Calculated properties

an unsupported ZnO(110) film (NaCl structure, Fm-3m, 10 cation layers) (2×2 lateral supercell (A = 51 Å²), top and bottom surfaces each carrying 3 HF) was studied in r2SCAN+rVV10 (remark: not checked against measurements), where its cation layer 1–2 spacing (surface layer = 1, avg. of both sides) equals 1.704 Å, its cation layer 2–3 spacing (surface layer = 1, avg. of both sides) equals 1.440 Å, its cation layer 3–4 spacing (surface layer = 1, avg. of both sides) equals 1.544 Å, its cation layer 4–5 spacing (surface layer = 1, avg. of both sides) equals 1.482 Å and its cation layer 5–6 spacing (surface layer = 1, avg. of both sides) equals 1.526 Å. Within r2SCAN+rVV10, a slab model of the orthorhombic Pbcn ZrO2 (100) surface (free-standing, 6 cation layers) (indices based on a 5.0 × 5.6 × 5.2 Å unit cell, bare surfaces) (remark: not checked against measurements; the Pbcn crystal isn't quite a minimum; it may have no barrier to the lower form; only metastable) is found to have a cation layer 1–2 spacing (surface layer = 1, avg. of both sides) of 2.476 Å, a cation layer 2–3 spacing (surface layer = 1, avg. of both sides) of 2.546 Å and a cation layer 3–4 spacing (surface layer = 1, avg. of both sides) of 2.516 Å.